First-principles data

formula & case & theory & remark & result \\
\hline
polar orthorhombic (Pca21) ZrO2 with Ga on 6.25% of the cation sites and compensating vacancies on 1.56% of the O sites & (001) film at -2% biaxial strain, one quasi-random Zr30Ga2O63 cell, single domain, axis 1 the long one and 3 along the polarization as counted from fluorite & DFT-PBEsol & not checked against measurements & stiffness tensor element c44 68 GPa; stiffness tensor element c55 69 GPa; stiffness tensor element c66 113 GPa \\
single H atom inserted into amorphous Cu50Zr50 & mean over cells, no tunneling & RPBE + harmonic transition-state theory on rescaled r2SCAN geometries and vibrations & the same calculation in r2SCAN missed its lab check on diffusion barriers; for H in metallic glasses such barriers are mostly above the measured ones; a learned potential made the glass; may be off by several orders of magnitude & base-10 logarithm of the diffusivity in m²/s at 25 °C -15.3; base-10 logarithm of the diffusivity in m²/s at 100 °C -13.5; base-10 logarithm of the diffusivity in m²/s at 400 °C -10.3 \\
aqueous cleavage of the Ge-O bond of GeF3-OSiH3 (a cluster model of SiGe's oxide) by H2O2 (keeping its O-O bond) & 3 further explicit waters, etchant at 1 mol/L, associative path & ωB97M-V/SMD//B3LYP-D4 & this method missed its lab check & relative electronic energy of the pre-reactive complex (separated reactants set to zero) -22.8 kJ mol⁻¹; first-intermediate (adduct) electronic energy relative to the free reactants -77.9 kJ mol⁻¹; ΔE‡_elec (separated reactants → TS2, Ge–O bond formation) -60.5 kJ mol⁻¹; electronic energy of the second intermediate (adduct) relative to the isolated reactants -85.1 kJ mol⁻¹; TS3 electronic energy (H transfer, vs. free reactants) -81.2 kJ mol⁻¹; ΔE_elec of the adduct intermediate Int3 vs. separated reactants -93.1 kJ mol⁻¹ \\
4H-silicon carbide & O–B complex (O(C)–B(Si)), 4H polytype, charge 0, spin 1/2, on the hexagonal site of C and the quasi-cubic site of Si, about Cs symmetry, nucleus: O with 3 Si at 1.83 to 1.85 Å, part of the defect, 2.79 Å from the atom with the most spin & DD-PBE0 on HSE06 geometries & - & isotropic ¹⁷O hyperfine constant A_iso -97.4 MHz; ¹⁷O axial hyperfine parameter b with A∥ = a + 2b -1.23 MHz; ¹⁷O NQCC 6.43 MHz; atomic spin population (Voronoi partitioning) 0.028 electrons \\
wz-GaN with a cation-site Sc concentration of 25% & stress-free, one quasi-random Ga36Sc12N48 cell, single domain & DFT-PBEsol & not checked against measurements & e33 piezoelectric coefficient 1.48 C m⁻²; e31 piezoelectric coefficient -0.51 C m⁻²; e15 piezoelectric coefficient -0.26 C m⁻²; e31,f -1.18 C m⁻² \\
atomic I adsorbed on Si-terminated PtSi(011) (axes b < a < c) precovered with 3.8 CH2CHCH2 per nm² & 1.58 nm² cell & optB88-vdW//rev-vdW-DF2 & the same calculation in rev-vdW-DF2 missed its lab check on clean surfaces & surface binding energy of the adsorbate, Eb (negative if bound) -2.64 eV; adsorption energy relative to that on the clean surface (positive = destabilized) 0.08 eV \\
OH-terminated α-cristobalite SiO2(101) bearing 4.9 single Si–OH groups per square nanometer & surface O atom (bonded to Si, and to Hf of the adsorbate; 0.2 Å above the adsorbate-free surface's top heavy atom) beside reacted Hf(NEt2)4 (turned into C16H41HfN4 (with H from the slab, on O)), coverage 0.61 per nm² & HSE06 ΔSCF on r2SCAN+rVV10 geometries & its lab check passed, but had no case like this; other products may be lower & O 1s binding energy (referenced to the vacuum level of the adsorbate-free surface, calibrated to one measured line) 535.43 eV; XPS chemical shift of O 1s from the substrate component -2.52 eV \\
vacant Si site near the boundary between HfO2 and a Si(001) substrate & 3.1 Å into the Si from interface 1, the upper (001) face of Si against HfO2, at a site bonded to 4 Si & DFT-HSE06 & one site in one model; one charge is only metastable; includes a wider rearrangement of the stack; this method missed its lab check; includes rebonding & ε_vert(0→-1) − EV(Si) 1.72 eV; structural relaxation energy after vertical charging, q = 0 to q = -1 0.49 eV; ε_vert(-1→0) − EV(Si) 0.32 eV; structural relaxation energy after vertical charging, q = -1 to q = 0 0.91 eV; ΔQ (0/-1) 17.3 amu^½ Å \\
Cl2/graphene (one molecule, free-standing sheet, one C6 ring missing, 6 rim C replaced by O) & - & rev-vdW-DF2 on r2SCAN+rVV10 geometries & r2SCAN+rVV10 missed its lab check on the few such cases measured & physisorption energy (negative if bound) -0.256 eV; relative energy ΔE at the minimum within the pore (free-gas reference) 0.223 eV \\
aluminum nitride & As on the Al site (As(Al)), charge +1, spin 1/2, about Cs symmetry, nucleus: As with 4 N at 1.92 to 2.04 Å, part of the defect, 2.04 Å from the atom with the most spin & DFT-HSE06 & this charge is never the stable one; the isotropic part lacks core polarization; in a test radical the isotropic part was over 25% off the all-electron value & Fermi contact hyperfine constant of ⁷⁵As 5560 MHz; b(⁷⁵As) (anisotropic hf term, A∥ = a + 2b) 18.9 MHz \\
amorphous InGaZnO4 (cooled at 270 K/ps) & O atom (neighbours Zn at 1.93 Å (which has 4 O), Zn at 2.05 Å (4 O), In at 2.18 Å (6 O), In at 2.39 Å (6 O); 2.59 Å from the defect) at an O vacancy (charge 0; the missing O was bonded to 1 In, 1 Ga and 2 Zn; nearest metals Ga at 1.5 Å, Zn at 1.8 Å, In at 2.3 Å, Zn at 2.6 Å and Ga at 3.4 Å) & HSE06 ΔSCF on r2SCAN geometries & not checked against measurements; a learned potential made the glass; the structure isn't a minimum in HSE06; includes a lasting rearrangement of the glass & O 1s XPS binding energy shift vs. the mean over O atoms in the defect-free film -0.37 eV \\
one Br atom on free-standing monolayer h-BN with a four-atom hole (one N and its three neighbours) whose 6 rim atoms are replaced by O & where it lands & r2SCAN+rVV10 & within the noise & max. harmonic vib. freq. of the guest (frozen host) 62 1/cm; wavenumber of the guest's 2nd highest vibration in the harmonic approximation (sheet immobilised) 20 1/cm; fixed-sheet ν̃_harm of the 3rd highest guest mode 7 1/cm \\
bare TiC(100) slab & inhibitor layer of butanethiol (bound by BuSH → C4H9S* + H*), 1.21 nm² cell, 0.8 molecules per nm² & r2SCAN+rVV10 & - & average S-Ti distance in the surface bonds 2.55 angstrom; average S-C distance in the surface bonds 1.79 angstrom; mean Bader (QTAIM) charge of a molecule's largest adsorbed fragment -0.14 e; Δμz of the cell relative to the uninhibited surface, with z along the outward normal and positive meaning positive end outward 0.57 e Å \\
a-In–Ga–Zn–O with cation ratio In:Ga:Zn = 1:3:2 & O atom (bonded to 1 In and 2 Ga at 1.87 to 2.20 Å), defect-free, quenched sample 1 & r2SCAN with semicore states & such values missed their lab check; a learned potential made the glass & ¹⁷O NMR quadrupolar coupling parameter C_Q 4.90 MHz \\
Ta(NMe2)5 adsorbed on hydroxylated monoclinic HfO2(-111), with 2.3 terminal OH and 2.3 bridging OH per nm² & coverage 0.76 per nm², intact & r2SCAN+rVV10 & not checked against measurements; at best metastable, as a reacted form is lower in r2SCAN+rVV10 & adsorption energy, negative when adsorption is favourable -1.55 eV \\
bare Cu(111) & reaction [C2H3O2]* + Ta(NMe2)5 → NMe2* + [C2H3O2]Ta(NMe2)4* (Ta(NMe2)5 = pentakis(dimethylamido)tantalum) at a full inhibitor layer of acetic acid (bound by AcOH → C2H3O2* + ½ H2; 6.7 per nm²), less one molecule per cell,, 1.48 nm² cell & r2SCAN+rVV10 & not checked against measurements; a product has no bond to the surface, and might desorb; a surface atom is drawn up, over an unknown barrier & ΔEr for forming the adsorbed products from the non-interacting reactants -0.50 eV \\